## thermal ALD of Ir on Ir(111) from Ir(Me-amd)(CO)2, then H2, doses: 10 Pa for 2 s then 100 Pa for 10 s, with 5 s purges, Me-amd: N,N'-dimethylacetamidinate
a mean-field microkinetic model on rev-vdW-DF2 (worse than guessing on published processes) results
remark: this model missed its lab check; the model has no sink for the precursor's carbon, so any that stays limits growth; no growth of Ir; that may be false, as this functional puts deposition too far uphill
net areal density of Ir atoms added per cycle at 100 °C: 0.024 atoms/nm²